Crystal	Symmetry	Case	Method	Remark	Result
Al2Ni	Fm-3m	-	DFT-LDA	-	lowest zone-centre optic mode frequency (negative when imaginary) 282.9 cm⁻¹
GaZnHfMg	Pmmm	+0.75% biaxial strain in the (010) plane	hybrid DFT (HSE06)	-	lowest zone-centre optic mode frequency (negative when imaginary) 121.5 cm⁻¹
Pd2La2O5	P42/m	+1.5% shear strain between [001] and [110]	DFT (PBEsol)	-	lowest zone-centre optic mode frequency (negative when imaginary) 97.48 cm⁻¹; mean high-frequency relative permittivity 7.490; direction-averaged n(0) 2.737
Rh2PtSc	P4/mmm	at 10 GPa	hybrid DFT (HSE06)	-	lowest zone-centre optic mode frequency (negative when imaginary) 164.6 cm⁻¹
CuNiLa2	Amm2	on the lattice of La2PdCu	DFT (PBEsol)	-	lowest zone-centre optic mode frequency (negative when imaginary) 65.01 cm⁻¹
BiAgSrBa	F-43m	+3% biaxial strain in the (111) plane	hybrid DFT (HSE06)	-	lowest zone-centre optic mode frequency (negative when imaginary) 44.80 cm⁻¹
Li2RbCsSe2	P4mm	-	hybrid DFT (HSE06)	-	lowest zone-centre optic mode frequency (negative when imaginary) 58.84 cm⁻¹
Ga2Al2SrBaO8	P-3	-	DFT (r2SCAN)	-	lowest zone-centre optic mode frequency (negative when imaginary) 74.39 cm⁻¹; mean high-frequency relative permittivity 3.069; direction-averaged n(0) 1.752; double refraction (ne − no) -0.044
CdAsSe3	R-3	-	rVV10	-	lowest zone-centre optic mode frequency (negative when imaginary) 31.04 cm⁻¹
Sc2SiGeSe6	R3	-4.5% biaxial strain in the (0001) plane	r²SCAN+D3(BJ)	-	lowest zone-centre optic mode frequency (negative when imaginary) 90.63 cm⁻¹
Ru5Ta	Cmmm	on the lattice of TaNi5	DFT (PBEsol)	-	lowest zone-centre optic mode frequency (negative when imaginary) 183.8 cm⁻¹
RuLaBa2O6	P-1	at 16 GPa	hybrid DFT (HSE06)	not the ground state; doubtful: the cells may differ in a second way, such as a distortion that only some of them made, so their differences needn't come from the stated change	lowest zone-centre optic mode frequency (negative when imaginary) 62.93 cm⁻¹
CsKPdGe2	P-6m2	-	DFT (PBEsol)	-	lowest zone-centre optic mode frequency (negative when imaginary) 10.54 cm⁻¹
Co3MoTi4	P4/mmm	-	DFT (PBEsol)	-	lowest zone-centre optic mode frequency (negative when imaginary) 74.14 cm⁻¹
Co2VSi3	P-4m2	-	DFT (PBEsol)	-	lowest zone-centre optic mode frequency (negative when imaginary) 215.6 cm⁻¹
CrB-type niobium monoboride	Cmcm	+1.6% biaxial strain in the (001) plane	hybrid DFT (HSE06)	-	lowest zone-centre optic mode frequency (negative when imaginary) 205.8 cm⁻¹
NiSi2	Fm-3m	+1% uniaxial strain along [110]	hybrid DFT (HSE06)	-	lowest zone-centre optic mode frequency (negative when imaginary) 309.2 cm⁻¹
WP2 (tungsten diphosphide)	C2/m	-	DFT (r2SCAN)	-	lowest zone-centre optic mode frequency (negative when imaginary) 142.5 cm⁻¹
Al5GaAs6	P3m1	-	DFT (PBEsol)	-	lowest zone-centre optic mode frequency (negative when imaginary) 41.63 cm⁻¹; average lattice thermal conductivity at 300 K 41.31 W/m·K; κph(300 K) perpendicular to the c axis 46.49 W/m·K; average lattice thermal conductivity of the isotopically pure crystal at 300 K 41.52 W/m·K
Zn6Te5S	Cm	-1% biaxial strain in the (001) plane	HSE06+D3(BJ)	-	lowest zone-centre optic mode frequency (negative when imaginary) 41.90 cm⁻¹
CdPb2S2Se	P-3m1	at 2 GPa	DFT (PBEsol)	-	lowest zone-centre optic mode frequency (negative when imaginary) 54.24 cm⁻¹; average lattice thermal conductivity at 300 K 1.354 W/m·K; κph(300 K) perpendicular to the c axis 1.257 W/m·K; lattice thermal conductivity κL along c at 300 K 1.549 W/m·K; average lattice thermal conductivity of the isotopically pure crystal at 300 K 1.356 W/m·K
CuMgF4	P21/c	-	DFT (PBEsol)	-	lowest zone-centre optic mode frequency (negative when imaginary) 76.43 cm⁻¹
Ga7P4Sb3	R3m	-	PET-OMAD-S (machine-learned potential)	-	lowest zone-centre optic mode frequency (negative when imaginary) 29.31 cm⁻¹; average lattice thermal conductivity at 300 K 11.79 W/m·K; κph(300 K) perpendicular to the c axis 13.57 W/m·K; lattice thermal conductivity κL along c at 300 K 8.237 W/m·K; average lattice thermal conductivity of the isotopically pure crystal at 300 K 12.02 W/m·K
SnIn2S	I-42d	+2.25% uniaxial strain along [110], other dimensions held	PET-OMat-S (machine-learned potential)	-	lowest zone-centre optic mode frequency (negative when imaginary) 33.90 cm⁻¹
TiAl4GeO10	Amm2	-	hybrid DFT (HSE06)	-	lowest zone-centre optic mode frequency (negative when imaginary) 162.4 cm⁻¹
ZnP2 (zinc diphosphide)	Pna21	-	DFT-LDA	-	lowest zone-centre optic mode frequency (negative when imaginary) 83.46 cm⁻¹
Al2PSb	R3m	-	PET-OMAD-S+D3(BJ) (machine-learned potential)	-	lowest zone-centre optic mode frequency (negative when imaginary) 39.51 cm⁻¹
TiHf2N	Immm	-	DFT (r2SCAN)	-	lowest zone-centre optic mode frequency (negative when imaginary) 130.1 cm⁻¹
LaAg5	F-43m	-	vdW-DF	-	lowest zone-centre optic mode frequency (negative when imaginary) 50.18 cm⁻¹
NbSn3S2Se6	P3m1	on the lattice of NbMo3S2Se6	r²SCAN+D3(BJ)	-	lowest zone-centre optic mode frequency (negative when imaginary) 10.53 cm⁻¹
Rh2Ta	Cmmm	-	hybrid DFT (HSE06)	-	lowest zone-centre optic mode frequency (negative when imaginary) 83.04 cm⁻¹
Y2H2SeS3	Pm	-1.5% uniaxial strain along [010]	rVV10	-	lowest zone-centre optic mode frequency (negative when imaginary) 60.80 cm⁻¹